1. monoclinic In1 Se6 Sn3 (P2_1/m): r2SCAN+rVV10 electron occupation of the 5s subshell per indium atom 1.2, band center ε_5s − EF of occupied In states -5.43 eV, electron occupation of the 5p subshell per indium atom 1.5, electron occupation of the 5s subshell per tin atom 1.5, band center ε_5s − EF of occupied Sn states -7.42 eV, electron occupation of the 5p subshell per tin atom 2.0
2. monoclinic Ga1 La2 Ni6 Si1 (C2/m): r²SCAN E_form -0.4 eV/atom